Relaxed structures from a DFT study of an O vacancy near the interface of amorphous ZrO2 on amorphous SiO2

They can include metastable forms and reference structures, such as a clean host or a free molecule. Learned potentials proposed many of the starting structures, and made any amorphous part.

A periodic cell (O149Si35Zr40, charge +2), relaxed in r2SCAN:
224
Lattice="11 0 0 0 11 0 0 0 24.5741" pbc="T T T"
O 7.098 3.707 0.116
Zr 8.063 7.388 0.105
Si 8.063 2.388 0.178
Zr 3.293 10.82 0.189
O 1.258 3.321 0.549
O 0.765 8.718 0.462
O 7.099 1.252 0.877
Zr 4.338 7.647 0.884
O 9.384 2.805 1.049
O 1.584 0.339 1.244
Zr 10.642 4.698 1.15
O 6.268 8.059 1.233
Zr 10.806 10.347 1.277
O 8.749 5.829 1.404
O 9.056 8.716 1.422
Zr 7.307 10.111 1.498
O 3.972 0.911 1.847
O 3.367 9.277 1.905
O 9.097 0.17 2.044
Zr 2.247 2.184 2.113
O 0.623 5.981 2.34
O 4.189 3.381 2.483
O 3.474 6.721 2.489
Zr 5.697 1.981 2.67
O 7.432 3.019 2.947
O 5.864 10.838 2.916
O 0.277 1.649 3.03
O 0.248 9.163 2.985
Zr 7.875 5.008 3.104
Zr 9.323 1.952 3.157
O 9.842 4.197 3.233
Zr 1.717 7.705 3.262
O 7.6 9.2 3.36
O 1.718 3.661 3.471
Zr 9.401 8.33 3.502
Zr 3.732 10.498 3.521
O 5.939 5.492 3.605
Zr 3.923 5.046 3.687
O 2.623 1.105 3.99
O 8.333 6.666 4.263
O 8.266 0.652 4.446
Zr 0.37 5.104 4.412
O 5.446 1.747 4.635
O 10.956 7.199 4.577
O 2.756 8.84 4.552
O 2.228 6.066 4.668
Zr 6.731 10.19 4.893
Zr 1.175 2.104 5.068
O 4.731 10.239 5.231
O 10.025 2.444 5.274
O 3.889 3.93 5.41
O 7.602 4.423 5.429
O 9.311 9.096 5.45
O 6.217 8.25 5.497
Zr 6.595 6.287 5.614
O 0.328 0.246 5.681
O 4.546 6.327 5.722
O 1.273 3.986 5.93
O 10.171 5.369 6.146
Zr 9.274 0.433 6.186
Zr 4.186 8.424 6.22
Zr 4.509 2.216 6.348
Zr 9.866 7.371 6.458
Zr 8.993 3.718 6.631
O 2.464 1.688 6.71
Zr 2.792 5.235 6.719
O 7.379 10.675 6.786
O 8.008 6.7 7.171
Zr 0.995 10.13 7.172
O 8.445 1.883 7.308
O 2.93 9.82 7.261
O 0.518 8.117 7.394
O 4.938 0.598 7.573
O 3.16 7.091 7.627
O 5.983 2.889 7.658
O 9.988 10.406 7.883
O 5.118 8.791 7.992
O 3.444 3.749 8.056
O 0.069 2.982 8.223
Zr 6.821 0.962 8.32
O 1.267 5.534 8.251
O 5.709 5.75 8.454
Zr 1.896 2.265 8.646
O 8.845 4.29 8.607
O 1.233 0.289 8.823
Zr 3.956 10.473 8.999
Zr 1.704 7.377 9.137
Zr 7.738 6.04 9.185
Zr 5.175 3.894 9.321
O 9.792 6.618 9.343
Zr 10.827 4.613 9.377
Zr 4.833 7.445 9.427
O 3.503 1.448 9.661
O 3.131 8.723 9.72
O 6.022 10.498 9.697
O 8.47 0.999 9.796
O 6.881 7.694 9.88
Zr 10.23 10.704 9.871
O 0.4 8.847 10.053
O 6.055 2.167 10.188
O 3.364 6.159 10.166
O 6.927 4.537 10.34
O 1.427 3.578 10.475
Zr 8.051 2.829 10.702
O 9.025 9.26 10.842
O 0.865 6.273 10.91
O 9.861 3.748 11.07
O 4.08 3.779 11.132
Zr 10.239 7.559 11.085
Zr 6.992 9.433 11.074
O 10.958 0.974 11.165
O 5.063 8.371 11.432
O 3.91 10.682 11.522
Zr 4.253 1.746 11.599
Zr 2.599 5.101 11.684
O 8.577 6.387 11.715
Zr 0.277 2.653 12.07
Si 4.133 9.328 12.367
O 7.25 10.846 12.411
O 2.425 1.991 12.549
O 7.996 2.355 12.596
O 2.782 8.693 13.042
O 5.506 1.692 13.116
O 7.242 8.118 13.117
Si 7.041 1.207 13.241
O 1.055 4.396 13.224
Si 8.301 6.873 13.21
O 3.521 5.919 13.277
O 9.768 7.607 13.543
O 5.121 9.63 13.661
Si 1.887 1.453 14.008
O 0.349 1.899 13.955
O 2.029 10.878 14.133
Si 6.191 8.614 14.312
O 7.918 5.882 14.42
Si 2.165 9.323 14.417
O 9.725 4.073 14.488
Si 4.385 5.998 14.625
Si 0.293 4.568 14.654
O 5.46 7.237 14.693
O 7.456 0.955 14.782
O 5.123 4.552 14.8
O 0.705 8.747 14.78
O 0.381 6.155 14.978
Si 10.647 7.569 14.959
O 2.798 2.161 15.122
Si 8.485 4.659 15.362
O 7.14 9.376 15.399
O 3.139 9.121 15.682
O 7.276 3.713 15.881
Si 7.711 10.842 15.889
O 0.818 3.92 16.042
O 3.578 6.212 16.032
Si 5.659 3.8 16.136
O 9.7 7.697 16.282
O 9.292 10.936 16.334
O 5.005 2.336 16.434
Si 3.451 1.906 16.571
O 9.2 5.184 16.731
O 3.117 0.406 17.042
O 0.335 1.485 17.049
Si 3.392 9.823 17.113
O 6.992 0.24 17.273
Si 1.008 2.956 17.29
O 5.17 4.67 17.433
Si 4.349 6.082 17.46
Si 9.363 6.613 17.478
O 4.925 9.732 17.523
Si 10.041 0.655 17.56
O 2.582 2.832 17.608
O 5.524 7.169 17.706
O 2.531 9.008 18.204
O 8.018 6.754 18.337
Si 6.18 10.315 18.303
O 9.186 1.864 18.409
O 3.245 6.392 18.604
O 10.542 6.61 18.574
O 0.244 3.523 18.681
O 10.377 10.625 18.747
Si 6.661 7.464 18.811
O 7.033 9.033 18.776
Si 9.949 2.899 19.326
Si 2.793 7.815 19.28
O 5.895 0.205 19.613
Si 10.863 7.241 20.038
O 1.422 7.591 20.052
O 6.178 7.003 20.296
O 3.931 8.32 20.325
O 10.019 8.606 20.333
Si 9.892 10.207 20.254
O 8.379 10.707 20.515
Si 6.967 0.448 20.796
O 9.529 3.181 20.803
O 7.222 2.041 20.888
O 10.532 6.165 21.21
O 10.827 0.03 21.297
Si 4.945 7.467 21.273
Si 8.207 2.908 21.81
O 4.094 6.214 21.845
O 7.607 4.343 22.168
O 6.32 10.946 22.172
O 5.537 8.432 22.451
Si 0.374 0.377 22.791
O 0.924 1.923 22.778
Si 10.673 6.584 22.79
O 1.029 7.528 22.751
O 2.539 4.15 22.909
O 5.12 4.163 23.059
Si 3.833 5.156 23.073
O 1.654 10.309 23.066
O 8.539 2.12 23.185
O 9.39 7.432 23.234
Si 6.164 9.732 23.206
Si 6.611 4.631 23.44
Si 1.956 2.835 23.677
Si 1.584 8.71 23.669
O 6.7 6.165 23.84
O 10.796 5.362 23.855
O 10.367 0.054 23.982
O 3.173 8.69 24.003
O 7.549 9.402 23.982
O 3.103 1.802 24.18
O 3.794 6.005 24.438
O 5.253 10.246 24.461

A periodic cell (O149Si35Zr40, charge +2), relaxed in r2SCAN:
224
Lattice="11 0 0 0 11 0 0 0 24.5741" pbc="T T T"
O 7.022 3.731 0.051
Zr 8.02 7.372 0.126
Si 7.971 2.406 0.181
Zr 3.269 10.851 0.19
O 0.689 8.769 0.453
O 1.225 3.296 0.554
O 7.008 1.285 0.896
Zr 4.282 7.663 0.908
O 9.299 2.817 1.04
O 1.56 0.364 1.175
Zr 10.604 4.669 1.18
O 6.219 8.02 1.213
Zr 10.762 10.413 1.307
O 9.007 8.738 1.397
O 8.704 5.861 1.465
Zr 7.237 10.116 1.5
O 3.932 0.924 1.853
O 3.307 9.285 1.927
O 9.001 0.172 2.015
Zr 2.193 2.165 2.127
O 0.624 5.938 2.312
O 4.14 3.399 2.529
O 3.446 6.739 2.511
Zr 5.641 1.994 2.726
O 5.803 10.826 2.944
O 0.184 1.532 2.953
O 7.37 3.051 2.969
O 0.202 9.184 2.964
Zr 9.25 1.939 3.147
O 9.808 4.172 3.232
Zr 7.863 5.033 3.2
Zr 1.671 7.717 3.271
O 7.51 9.15 3.323
Zr 9.338 8.326 3.441
O 1.576 3.572 3.467
Zr 3.705 10.488 3.542
Zr 3.95 5.091 3.721
O 5.941 5.516 3.676
O 2.543 1.057 3.965
O 8.183 0.638 4.413
Zr 0.356 5.069 4.4
O 8.344 6.681 4.352
O 10.926 7.191 4.482
O 2.72 8.826 4.574
O 5.37 1.732 4.672
O 2.189 6.037 4.659
Zr 6.687 10.136 4.903
Zr 1.13 2.052 5.074
O 9.994 2.394 5.238
O 4.686 10.221 5.275
O 3.858 3.891 5.393
O 9.237 9.14 5.355
O 7.614 4.43 5.491
O 6.167 8.201 5.531
O 0.284 0.204 5.681
O 4.476 6.311 5.669
Zr 6.538 6.233 5.762
O 1.247 3.936 5.907
Zr 9.214 0.391 6.146
O 10.162 5.364 6.11
Zr 4.151 8.408 6.245
Zr 9.834 7.382 6.321
Zr 4.476 2.21 6.422
O 2.424 1.63 6.706
Zr 9.045 3.673 6.654
Zr 2.772 5.191 6.688
O 7.307 10.681 6.775
O 8.055 6.801 7.15
O 0.493 8.105 7.234
Zr 0.913 10.155 7.229
O 8.415 1.858 7.277
O 2.836 9.718 7.443
O 3.205 7.038 7.605
O 4.894 0.574 7.652
O 5.948 2.893 7.699
O 9.884 10.355 7.84
O 3.442 3.696 8.032
O 5.125 8.771 8.01
O 1.259 5.541 8.133
O 0.058 3.039 8.163
O 5.835 5.77 8.204
Zr 6.794 0.985 8.344
Zr 1.868 2.261 8.637
O 8.829 4.26 8.603
O 1.014 0.41 8.805
Zr 1.679 7.443 8.923
Zr 7.805 6.052 9.069
Zr 4.01 10.377 9.094
Zr 5.129 4.005 9.374
Zr 10.853 4.649 9.366
O 9.811 6.531 9.398
Zr 4.914 7.383 9.444
O 3.396 1.333 9.68
O 6.084 10.467 9.748
O 8.453 1.103 9.79
O 3.199 8.526 9.801
O 0.433 8.935 9.796
Zr 10.168 10.766 9.84
O 6.956 7.621 9.949
O 3.796 5.798 10.072
O 5.999 2.216 10.201
O 6.896 4.638 10.331
O 1.43 3.561 10.45
O 1.091 6.276 10.64
Zr 7.995 2.903 10.727
O 9.081 9.272 10.828
O 9.859 3.74 11.051
Zr 10.43 7.654 11.084
Zr 7.065 9.385 11.136
O 10.909 0.924 11.242
O 4.028 3.666 11.21
O 5.128 8.321 11.465
O 3.894 10.592 11.462
Zr 4.221 1.682 11.591
Zr 2.634 5.102 11.619
Zr 0.276 2.638 12.035
O 8.995 6.581 12.122
Si 4.19 9.295 12.372
O 7.375 10.87 12.4
O 2.399 1.889 12.591
O 7.92 2.422 12.628
O 0.39 7.793 12.805
O 5.481 1.592 13.107
Si 7.04 1.195 13.243
O 1.033 4.379 13.173
O 7.277 8.169 13.175
O 2.928 8.688 13.184
O 3.506 5.91 13.255
Si 8.407 7.031 13.522
O 5.222 9.724 13.596
Si 1.786 1.363 14.017
O 0.308 1.99 13.981
O 1.689 10.776 14.056
Si 0.07 7.54 14.347
Si 6.184 8.662 14.316
O 7.721 5.84 14.401
O 9.655 4.09 14.529
O 9.461 7.755 14.543
Si 2.234 9.348 14.5
Si 0.261 4.514 14.607
Si 4.367 6.036 14.599
O 5.395 7.309 14.667
O 7.425 0.945 14.811
O 5.116 4.594 14.816
O 0.372 6.084 14.952
O 2.731 1.879 15.211
O 1.005 8.553 15.178
Si 8.384 4.693 15.304
O 7.093 9.37 15.469
O 3.343 9.492 15.664
Si 7.704 10.826 15.908
O 7.254 3.752 15.984
O 0.732 3.861 16.031
O 3.575 6.265 16.027
Si 5.616 3.81 16.14
O 9.296 10.905 16.331
O 4.987 2.336 16.387
Si 3.456 1.88 16.641
O 9.111 5.412 16.651
O 0.362 1.406 17.116
Si 3.482 9.888 17.205
O 7.031 0.15 17.346
Si 0.982 2.915 17.273
O 3.298 0.472 17.395
O 5.062 4.618 17.449
Si 4.316 6.064 17.455
Si 10.057 0.561 17.579
O 2.558 2.881 17.586
O 5.586 7.042 17.746
O 4.976 9.567 17.659
Si 9.14 6.198 17.976
O 2.51 9.002 18.141
Si 6.269 10.162 18.356
O 9.213 1.74 18.482
O 3.244 6.425 18.612
O 10.459 6.674 18.645
O 0.184 3.493 18.67
O 7.85 6.331 18.826
O 7.149 8.838 18.77
O 10.343 10.493 18.75
Si 6.558 7.345 18.979
Si 2.769 7.851 19.251
Si 9.992 2.756 19.401
O 5.93 0.015 19.674
O 1.4 7.598 20.017
Si 10.865 7.271 20.161
O 3.841 8.398 20.341
Si 9.881 10.199 20.295
O 6.002 7.01 20.44
O 10.016 8.604 20.468
O 8.363 10.638 20.58
Si 6.96 0.397 20.849
O 7.221 1.992 20.848
O 9.533 3.125 20.843
O 10.529 6.136 21.25
O 10.809 0.106 21.266
Si 4.767 7.542 21.369
Si 8.166 2.869 21.81
O 3.878 6.314 21.909
O 7.564 4.316 22.101
O 6.29 10.983 22.239
O 5.405 8.502 22.507
Si 0.344 0.402 22.793
O 0.892 1.945 22.769
Si 10.644 6.575 22.846
O 0.985 7.54 22.764
O 2.478 4.174 22.932
O 5.068 4.239 22.95
O 1.609 10.316 23.026
Si 3.757 5.187 23.097
O 8.456 2.095 23.192
O 9.353 7.419 23.245
Si 6.117 9.754 23.259
Si 6.567 4.656 23.366
Si 1.927 2.836 23.682
O 6.696 6.191 23.742
Si 1.527 8.743 23.68
O 10.762 5.346 23.883
O 10.331 0.077 23.971
O 3.115 8.711 24.021
O 7.51 9.388 23.982
O 3.101 1.805 24.12
O 3.782 5.989 24.487
O 5.242 10.253 24.539

A periodic cell (O149Si35Zr40, charge +2), relaxed in r2SCAN:
224
Lattice="11 0 0 0 11 0 0 0 24.5741" pbc="T T T"
O 5.237 10.168 0.033
O 6.95 3.77 0.104
Zr 8.015 7.363 0.133
Zr 3.323 10.987 0.135
Si 7.87 2.424 0.216
O 0.48 8.942 0.203
O 1.256 3.255 0.506
Zr 4.244 7.791 0.84
O 1.545 0.416 0.949
O 6.899 1.32 0.96
O 9.234 2.828 1.033
Zr 10.592 4.658 1.159
O 6.184 8.012 1.232
Zr 10.719 10.512 1.202
O 8.95 8.746 1.41
O 8.729 5.851 1.459
Zr 7.19 10.099 1.522
O 3.882 0.975 1.833
O 8.938 0.199 1.949
O 3.204 9.285 1.941
Zr 2.095 2.131 2.141
O 0.653 5.906 2.277
O 3.494 6.771 2.464
O 4.148 3.44 2.579
O 0.139 1.423 2.78
Zr 5.623 2.026 2.75
O 0.23 9.198 2.817
O 5.74 10.821 2.945
O 7.358 3.073 3.003
Zr 9.238 1.94 3.125
O 9.82 4.16 3.226
Zr 7.904 5.052 3.214
Zr 1.715 7.738 3.224
Zr 9.376 8.385 3.429
O 7.522 9.205 3.364
O 1.478 3.487 3.483
Zr 3.678 10.473 3.548
Zr 4.029 5.162 3.724
O 6.003 5.58 3.704
O 2.494 1.028 3.955
O 8.398 6.722 4.349
O 8.208 0.655 4.411
Zr 0.394 5.08 4.373
O 10.976 7.224 4.431
O 2.238 6.024 4.616
O 2.717 8.815 4.579
O 5.412 1.697 4.708
Zr 6.661 10.199 4.918
Zr 1.181 2.068 5.155
O 10.05 2.388 5.219
O 4.657 10.225 5.284
O 3.9 3.893 5.388
O 9.334 9.177 5.353
O 7.659 4.461 5.506
O 6.194 8.239 5.542
O 0.334 0.216 5.708
O 4.521 6.322 5.676
Zr 6.595 6.277 5.785
O 1.286 3.965 5.915
Zr 9.255 0.387 6.146
O 10.204 5.379 6.061
Zr 9.889 7.395 6.29
Zr 4.173 8.411 6.258
Zr 4.532 2.235 6.454
Zr 9.096 3.685 6.645
O 2.474 1.648 6.745
Zr 2.819 5.182 6.695
O 7.351 10.691 6.773
O 8.131 6.828 7.161
O 0.527 8.114 7.247
O 8.473 1.868 7.278
Zr 0.951 10.162 7.258
O 2.874 9.709 7.46
O 3.262 7.024 7.625
O 4.951 0.584 7.667
O 6.013 2.903 7.715
O 9.936 10.393 7.875
O 5.173 8.78 8.004
O 3.5 3.705 8.055
O 1.296 5.544 8.121
O 0.147 3.027 8.203
O 5.914 5.776 8.207
Zr 6.856 0.99 8.37
O 8.929 4.288 8.578
Zr 1.932 2.252 8.708
O 1.099 0.39 8.851
Zr 1.719 7.444 8.927
Zr 7.888 6.057 9.089
Zr 4.076 10.369 9.107
Zr 5.212 3.995 9.397
Zr 10.929 4.642 9.405
O 9.896 6.534 9.435
Zr 4.983 7.381 9.429
O 3.479 1.331 9.701
O 6.157 10.454 9.75
O 8.508 1.093 9.812
O 3.259 8.512 9.804
O 7.023 7.641 9.915
O 0.491 8.92 9.853
Zr 10.241 10.762 9.891
O 3.895 5.787 10.109
O 6.072 2.212 10.212
O 6.985 4.625 10.327
O 1.486 3.573 10.536
O 1.179 6.249 10.61
Zr 8.066 2.877 10.776
O 9.168 9.268 10.91
O 9.909 3.752 11.096
Zr 10.496 7.601 11.131
Zr 7.137 9.367 11.149
O 10.939 0.993 11.238
O 4.097 3.653 11.224
O 5.197 8.3 11.444
O 3.962 10.572 11.452
Zr 4.24 1.669 11.627
Zr 2.729 5.111 11.62
O 8.956 6.558 12.031
Zr 0.31 2.66 12.169
Si 4.23 9.253 12.342
O 7.378 10.842 12.434
O 2.422 1.876 12.607
O 7.968 2.385 12.669
O 0.488 7.348 12.837
O 5.506 1.585 13.123
O 2.923 8.633 13.075
O 7.309 8.111 13.182
Si 7.058 1.173 13.275
O 3.571 5.857 13.29
O 1.048 4.232 13.497
Si 8.422 6.934 13.477
O 5.22 9.639 13.61
O 0.321 1.748 14
Si 1.867 1.343 14.065
O 2.081 10.778 14.206
O 7.772 5.705 14.331
Si 6.213 8.594 14.322
Si 0.126 7.358 14.391
O 9.515 7.611 14.481
Si 2.325 9.233 14.468
Si 4.428 5.961 14.643
O 5.471 7.221 14.695
O 7.392 0.924 14.847
O 9.717 4.014 14.791
Si 0.32 4.426 14.948
O 5.169 4.521 14.865
O 0.97 8.57 15.032
O 2.743 2.082 15.199
O 0.445 6.02 15.241
Si 8.403 4.69 15.409
O 7.11 9.33 15.463
O 3.414 9.076 15.652
Si 7.696 10.791 15.921
O 7.283 3.754 16.106
O 3.627 6.19 16.061
Si 5.645 3.743 16.204
O 9.28 10.898 16.311
O 5.045 2.251 16.396
O 0.674 3.748 16.423
Si 3.499 1.812 16.591
O 9.027 5.591 16.692
O 3.345 0.292 17.065
Si 3.523 9.711 17.116
O 0.426 1.193 17.172
O 7.017 0.07 17.366
O 5.025 4.512 17.507
Si 4.346 5.986 17.498
Si 10.06 0.441 17.601
Si 1.038 2.669 17.573
O 2.647 2.641 17.71
O 4.992 9.426 17.672
O 5.66 6.908 17.792
Si 9.115 6.223 18.092
O 2.506 8.969 18.132
Si 6.278 10.052 18.356
O 3.286 6.411 18.64
O 10.242 10.187 18.64
O 9.354 1.491 18.7
O 10.384 6.891 18.696
O 7.195 8.745 18.767
O 7.862 6.218 19.014
Si 6.59 7.26 19.042
O 0.444 2.903 19.126
Si 2.789 7.838 19.254
O 5.909 10.89 19.678
Si 10.264 2.109 19.902
O 1.437 7.556 20.036
Si 10.891 7.35 20.226
Si 9.798 10.201 20.194
O 3.85 8.43 20.336
O 6.009 7.043 20.511
O 10.214 8.752 20.719
O 8.308 10.539 20.66
Si 6.891 0.333 20.866
O 10.647 0.592 20.886
O 7.137 1.919 20.866
O 9.49 2.979 20.987
O 10.489 6.179 21.247
Si 4.734 7.553 21.377
Si 8.083 2.818 21.826
O 3.829 6.311 21.833
O 7.467 4.267 22.111
O 6.188 10.915 22.246
O 1.296 10.27 22.546
Si 0.265 0.545 22.628
O 0.908 2.035 22.626
O 5.312 8.444 22.606
O 1.025 7.475 22.769
O 2.425 4.253 22.912
Si 10.656 6.554 22.852
O 4.992 4.293 23.027
Si 3.696 5.264 23.077
O 8.263 2.049 23.238
O 9.375 7.395 23.294
Si 6.087 9.701 23.285
Si 6.516 4.665 23.386
Si 1.4 8.871 23.49
Si 1.94 2.873 23.605
O 6.693 6.204 23.734
O 10.262 0.26 23.809
O 3.145 1.816 23.886
O 10.76 5.299 23.861
O 2.968 8.982 23.94
O 7.498 9.367 23.975
O 3.685 6.163 24.407

A periodic cell (O149Si35Zr40, charge +1, net moment 1 μB), relaxed in r2SCAN:
224
Lattice="11 0 0 0 11 0 0 0 24.5741" pbc="T T T"
O 7.106 3.681 0.119
Zr 8.076 7.376 0.092
Si 8.078 2.365 0.173
Zr 3.297 10.785 0.215
O 0.795 8.685 0.487
O 1.257 3.324 0.556
O 7.114 1.236 0.904
Zr 4.363 7.618 0.884
O 9.389 2.799 1.065
Zr 10.643 4.694 1.14
O 6.288 8.028 1.239
O 1.601 0.305 1.297
Zr 10.815 10.319 1.281
O 8.755 5.822 1.408
O 9.073 8.706 1.427
Zr 7.324 10.096 1.502
O 3.991 0.887 1.867
O 3.384 9.256 1.92
O 9.117 0.157 2.057
Zr 2.27 2.175 2.101
O 0.622 5.979 2.342
O 4.209 3.362 2.473
O 3.477 6.697 2.482
Zr 5.717 1.961 2.666
O 5.881 10.819 2.926
O 0.294 1.672 3.043
O 7.442 3.01 2.965
O 0.258 9.148 3.003
Zr 7.875 5 3.099
Zr 9.334 1.947 3.156
O 9.848 4.195 3.24
Zr 1.73 7.696 3.255
O 7.612 9.184 3.363
O 1.761 3.672 3.466
Zr 9.411 8.312 3.506
Zr 3.74 10.49 3.529
O 5.938 5.474 3.611
Zr 3.914 5.017 3.678
O 2.64 1.105 4.002
O 8.335 6.651 4.265
O 8.274 0.642 4.448
Zr 0.375 5.102 4.409
O 5.455 1.735 4.635
O 10.962 7.187 4.587
O 2.763 8.829 4.557
O 2.236 6.063 4.667
Zr 6.744 10.175 4.896
Zr 1.183 2.103 5.063
O 4.743 10.23 5.237
O 10.027 2.438 5.281
O 3.897 3.926 5.415
O 7.601 4.413 5.44
O 6.224 8.239 5.499
O 9.313 9.081 5.456
Zr 6.597 6.273 5.616
O 0.332 0.244 5.677
O 4.551 6.32 5.739
O 1.278 3.984 5.924
O 10.176 5.362 6.15
Zr 9.278 0.437 6.188
Zr 4.192 8.416 6.223
Zr 4.51 2.204 6.339
Zr 9.867 7.362 6.469
Zr 8.997 3.716 6.636
O 2.465 1.688 6.714
Zr 2.796 5.235 6.721
O 7.384 10.671 6.79
O 8.008 6.691 7.179
Zr 1.001 10.128 7.168
O 8.442 1.883 7.311
O 2.934 9.818 7.254
O 0.519 8.118 7.399
O 4.936 0.593 7.572
O 3.161 7.089 7.633
O 5.976 2.885 7.653
O 9.997 10.413 7.883
O 5.116 8.792 7.994
O 3.438 3.754 8.063
O 0.068 2.982 8.219
O 1.265 5.536 8.246
Zr 6.817 0.96 8.321
O 5.707 5.747 8.47
O 8.841 4.288 8.612
Zr 1.895 2.267 8.652
O 1.252 0.282 8.822
Zr 3.95 10.477 9.001
Zr 1.701 7.375 9.143
Zr 7.74 6.043 9.208
Zr 5.173 3.887 9.323
O 9.798 6.622 9.336
Zr 10.827 4.615 9.376
Zr 4.827 7.446 9.429
O 3.511 1.459 9.663
O 3.125 8.728 9.716
O 6.013 10.501 9.697
O 8.468 0.991 9.79
O 6.873 7.706 9.865
Zr 10.232 10.705 9.872
O 0.401 8.848 10.061
O 6.061 2.167 10.18
O 3.352 6.169 10.175
O 6.924 4.534 10.347
O 1.423 3.582 10.47
Zr 8.054 2.827 10.695
O 9.024 9.262 10.839
O 0.858 6.272 10.911
O 10.957 0.995 11.139
O 4.08 3.783 11.134
O 9.856 3.763 11.067
Zr 10.24 7.562 11.091
Zr 6.99 9.437 11.074
O 5.06 8.378 11.43
O 3.904 10.686 11.521
Zr 4.24 1.75 11.612
Zr 2.593 5.101 11.695
O 8.546 6.408 11.672
Zr 0.267 2.665 12.079
Si 4.136 9.335 12.372
O 7.251 10.859 12.393
O 2.413 1.999 12.547
O 8.005 2.358 12.586
O 5.515 1.702 13.106
O 7.242 8.135 13.107
O 2.795 8.693 13.054
Si 7.049 1.212 13.24
O 1.052 4.394 13.221
Si 8.283 6.873 13.179
O 3.513 5.933 13.273
O 9.766 7.582 13.505
O 5.131 9.648 13.656
O 0.332 1.885 13.938
Si 1.875 1.458 14.014
O 2.025 10.882 14.106
Si 6.198 8.631 14.315
O 7.884 5.866 14.362
Si 2.16 9.333 14.42
O 9.714 4.086 14.451
Si 4.376 6.017 14.625
Si 0.286 4.565 14.662
O 5.455 7.254 14.677
O 0.694 8.749 14.735
O 7.47 0.953 14.77
O 5.102 4.568 14.8
Si 10.642 7.568 14.936
O 0.386 6.161 14.957
O 2.796 2.167 15.108
Si 8.467 4.662 15.329
O 7.143 9.388 15.399
O 3.113 9.147 15.701
O 7.255 3.726 15.854
Si 7.714 10.86 15.909
O 0.804 3.902 16.026
O 3.569 6.246 16.027
Si 5.642 3.819 16.139
O 9.692 7.717 16.246
O 4.968 2.369 16.443
O 9.267 10.943 16.386
Si 3.406 1.946 16.586
O 9.186 5.231 16.664
O 3.1 0.435 17.046
O 0.325 1.484 17.034
Si 3.358 9.855 17.137
O 6.908 0.268 17.237
Si 0.934 2.975 17.342
O 5.164 4.706 17.428
Si 4.34 6.115 17.457
Si 9.353 6.632 17.452
Si 9.995 0.744 17.608
O 2.537 2.868 17.605
O 4.879 9.74 17.579
O 5.515 7.202 17.69
O 2.492 9.034 18.221
O 9.112 1.925 18.327
O 8.005 6.792 18.299
Si 6.155 10.348 18.308
O 10.534 6.652 18.542
O 3.239 6.428 18.602
O 0.155 3.541 18.651
Si 6.658 7.5 18.79
O 7.028 9.069 18.762
O 10.347 10.677 18.773
Si 9.621 3.248 19.176
Si 2.768 7.838 19.289
O 5.895 0.229 19.626
Si 10.833 7.263 20.018
O 1.399 7.6 20.058
O 6.169 7.036 20.275
O 3.903 8.329 20.35
O 9.984 8.619 20.311
Si 9.879 10.234 20.26
O 8.369 10.72 20.58
Si 6.955 0.467 20.824
O 9.596 2.953 20.805
O 7.165 2.051 20.977
O 10.515 6.188 21.199
Si 4.939 7.468 21.267
O 10.856 10.944 21.345
Si 8.308 2.852 21.793
O 4.104 6.201 21.838
O 7.732 4.307 22.195
O 6.276 10.919 22.177
O 5.535 8.401 22.473
Si 0.397 0.358 22.802
O 0.967 1.894 22.804
Si 10.68 6.585 22.774
O 1.048 7.512 22.758
O 2.592 4.124 22.931
O 5.187 4.151 23
Si 3.892 5.128 23.059
O 1.688 10.296 23.115
O 8.564 2.066 23.211
O 9.421 7.456 23.246
Si 6.157 9.712 23.212
Si 6.683 4.595 23.405
Si 1.975 2.824 23.696
Si 1.603 8.684 23.685
O 6.761 6.133 23.816
O 10.796 5.367 23.852
O 10.402 0.043 24.01
O 3.191 8.652 24.02
O 7.549 9.392 23.989
O 3.106 1.804 24.269
O 3.874 5.966 24.436
O 5.256 10.216 24.485
